Simulation summary

| Formula | Symmetry | System | Method | Remark | Result |
|---|---|---|---|---|---|
| monoclinic chromium molybdenum nitride (CrMoN2) | Cm, #8 | - | r2SCAN | doubtful: it includes the strain energy of another functional's geometry | heat of formation -0.11 eV/atom |
| rhombohedral intermetallic NiAgCu2 | R-3m, #166 | - | rSCAN | doubtful: it includes the strain energy of another functional's geometry | heat of formation 0.15 eV/atom |
| cubic intermetallic LaGa3 | Pm-3m, #221 | - | MACE-MPA-0 (machine-learned potential) | - | bulk modulus K 56 GPa |
| HfZrTi2O8 | Pmmm | -2% biaxial strain in the (001) plane | PET-OMat-S (machine-learned potential) | - | volume per atom 11.5 Å^3/atom |